Simulation summary

formula, symmetry, system, method, remark, result
Nb4MoGe3, I4/mcm, "(101) surface, 4.5 Å film", HISS, -, density of states within about 0.2 eV of the Fermi energy 0.422 states/eV per atom
trigonal Ru5Rh3Pt2, "P3m1, no. 156", -, HISS, -, density of states within about 0.4 eV of the Fermi energy 0.793 states/eV per atom
hexagonal Ir3Co, "P-6m2, no. 187", "Ni-for-Ir substitution (next to 12 Ir), 1 out of 27", r²SCAN, -, lattice constant a 2.693 Å; unit cell dimension c 8.572 Å; avg. dopant–NN distance (12 neighbors) 2.694 Å; ΔV_atom/V_atom -0.670 %
orthorhombic HfTa2C2(010) slab, "Immm, no. 71", d_slab = 6.5 Å, HSE, doubtful: it includes the strain energy of another functional's geometry, surface energy 2.38 J m-2
tetragonal Pd2Au, "I4/mmm, no. 139", "Cd-for-Au substitution, 1 out of 9", HSE, -, density of states within about 0.4 eV of the Fermi energy 0.661 states/eV per atom
orthorhombic PdAg2(001) slab, "Pnma, no. 62", d_slab = 18.1 Å, r²SCAN, -, vacuum work function 4.55 eV
tetragonal MoNi2Si2(100) slab, "P4/mbm, no. 127", d_slab = 13.4 Å, HSE, doubtful: it includes the strain energy of another functional's geometry, surface energy 2.59 J m-2
trigonal Co5RuNi6Cu3, "P31m, no. 157", -, PBEsol+DMFT, -, maximum PM-phase persistent d-shell moment 0.708 μ_B; maximum short-time (τ = 0) d-shell moment 1.603 μ_B; effective mass enhancement 1.951
tetragonal InGa4As5, "I-4m2, no. 119", -, GGA-PBEsol, -, enthalpy of formation -0.28 eV atom⁻¹
trigonal NiAuAgIn2, "P3m1, no. 156", "neutral interstitial Ag, 30-atom supercell, elemental reference states", GGA-PBEsol, "doubtful: the cell, or its vacuum, may be too small for this result", defect formation enthalpy ΔH_f 0.34 eV
monoclinic Bi2InS4I, "C2/m, no. 12", -, MACE-MPA-0 (machine-learned potential), -, volume per atom 28.2 Å³ per atom
orthorhombic MnFeNi2(110) slab, "Pmmm, no. 47", d_slab = 8.1 Å, r²SCAN, not the ground state; doubtful: it includes the strain energy of another functional's geometry, surface energy 1.79 J m-2
hexagonal V4GaSiN2, "P-6m2, no. 187", "In-for-vanadium substitution (site 1 of 2), 1 out of 16", SevenNet-l3i5 (machine-learned potential), -, substitutional energy 3.26 eV
hexagonal Sc3RhAl3Sn2, "P-62m, no. 189", -, HISS, doubtful, density of states within about 0.2 eV of the Fermi energy 0.220 states/eV per atom
rhombohedral Hf8Al3GaN4, "R-3m, no. 166", -, SCAN+rVV10, -, density of states within about 0.4 eV of the Fermi energy 0.327 states/eV per atom
Fe5Co4Ni, P4/m, -, EAM (force field), -, c44 124.0 GPa; polycrystalline Poisson's ratio ν (Hill average) 0.340; polycrystalline longitudinal sound velocity 5.569 km s⁻¹; polycrystalline transverse sound velocity 2.741 km s⁻¹; Debye temperature from elastic constants 407.1 K